Calculated properties

According to optB88-vdW, Mo2W2S5Te3 (P3m1) (remark: doubtful: it includes the strain energy of another functional's geometry) has a ΔH_f of -0.61 eV/atom.
According to HSE06 hybrid DFT, Sb2InSn (P4/mmm) has a ΔH_f of 0.02 eV/atom.
At the TM level, RuCo2PtRh2Al6 (Pmm2) (remark: doubtful: it includes the strain energy of another functional's geometry) shows a ΔH_f of -0.84 eV/atom.
According to DFT (PBEsol), V6NiBi2 (P-62m) has a ΔH_f of 0.24 eV/atom.
At the HSE06 hybrid DFT level, Au3InSb2 (Cmcm) (remark: doubtful: it includes the strain energy of another functional's geometry) shows a ΔH_f of -0.09 eV/atom.
At the DFT (PBEsol) level, Ga2AlSbSe3 (Cm) shows a ΔH_f of -0.46 eV/atom.
According to DFT-LDA, SnGeTe2 (P4/mmm) has a ΔH_f of -0.12 eV/atom.
At the rev-vdW-DF2 level, Co5Al6 (Immm) (remark: doubtful: it includes the strain energy of another functional's geometry) shows a ΔH_f of -0.57 eV/atom.